| compound | case | method | remark | net GPC (Ir, 400 °C) [atoms/nm²] |
|---|---|---|---|---|
| thermal ALD of iridium on (111)-oriented iridium by sequential exposure to (C5H5)Ir(cod) and H2 | doses: 10 Pa for 2 s then 100 Pa for 10 s, with 5 s purges, cod: 1,5-cyclooctadiene | a mean-field microkinetic model on rev-vdW-DF2 (worse than guessing on published processes) | this model missed its lab check; the model has no sink for the precursor's carbon, so any that stays limits growth; self-limited growth, with solid C favoured | 0.90 |